Simulation summary

compound & space group & system & functional & remark & E_f [eV] \\
\hline
tetragonal Ca2 Pd3 Sb4 & I4/mmm, No. 139 & neutral Sb-on-Pd antisite (site 3 of 3), 36-atom cell, μ_i = μ_i(pure element) & r2SCAN meta-GGA & - & 2.5 \\
Zn4SSe3 & I-42m & neutral Se vacancy (site 1 of 2), 32-atom cell, from the pure elements & MACE-MPA-0 (machine-learned potential) & - & 3.5 \\
rhombohedral Ba1 Co1 F6 & R-3m, No. 166 & neutral Co vacancy, 32-atom cell, μ_i = μ_i(pure element) & r²SCAN+rVV10 & doubtful: it includes the strain energy of another functional's geometry & 11.5 \\
trigonal Cu1 In3 Ni1 & P3m1, No. 156 & neutral Cu-on-Ni antisite, 30-atom cell, μ_i = μ_i(pure element) & r2SCAN meta-GGA & - & 0.7 \\
monoclinic Hf3 N7 Zr4 & C2/m, No. 12 & neutral C in an interstitial position, 42-atom cell, μ_i = μ_i(pure element) & r²SCAN+D3(BJ)-ATM & - & 3.9 \\
Pd3Au7 & C2/m & neutral Pd vacancy (next to 10 Au and 2 Pd), 30-atom cell, Au-rich & DFT (PBEsol) & - & 0.8 \\
HgGa2S2Se2 & P1 & neutral Hg vacancy, 35-atom cell, from the pure elements & DFT-LDA & doubtful: it includes the strain energy of another functional's geometry & 2.5 \\
hexagonal ordered In1.5Al0.5O3 & P-6m2, No. 187 & neutral O vacancy (next to 4 In), 30-atom cell, μ_i = μ_i(pure element) & r2SCAN meta-GGA & - & 3.9 \\
orthorhombic Ni4 Si4 V3 & Immm, No. 71 & neutral Ni vacancy, 33-atom cell, μ_i = μ_i(pure element) & DFT-LDA & doubtful: it includes the strain energy of another functional's geometry & 1.7 \\
hexagonal Cr6 Ge6 Zr1 & P6/mmm, No. 191 & neutral C in an interstitial position, 39-atom cell, μ_i = μ_i(pure element) & PET-MAD-S 1.6 (machine-learned potential) & - & 2.5 \\
rhombohedral ordered In0.375Ga0.625As & R3m, No. 160 & neutral As vacancy (site 3 of 8), 48-atom cell, μ_i = μ_i(pure element) & PET-OMAD-S (machine-learned potential) & - & 2.8 \\
tetragonal Ca2 Ni1 Zn7 & P-4m2, No. 115 & neutral Zn vacancy (site 1 of 5), 30-atom cell, μ_i = μ_i(pure element) & SevenNet-l3i5 (machine-learned potential) & - & 0.2 \\
tetragonal ordered AuIn0.5Al1.5 & P-4m2, No. 115 & neutral Au-on-In antisite, 24-atom cell, μ_i = μ_i(pure element) & vdW-DF-cx & doubtful: it includes the strain energy of another functional's geometry & 0.2 \\
tetragonal Hf1 Rh2 Y2 & P4/mbm, No. 127 & neutral Rh vacancy, 30-atom cell, μ_i = μ_i(pure element) & r2SCAN meta-GGA & - & 2.4 \\
cubic Pd2 Sc1 Y1 & Fm-3m, No. 225 & neutral Sc vacancy, 32-atom cell, μ_i = μ_i(pure element) & DFT (PBEsol) & - & 1.7 \\
Mg2Ti3AlS8 & R-3m & neutral Ti vacancy, 28-atom cell, from the pure elements & DFT (PBEsol) & - & 4.0 \\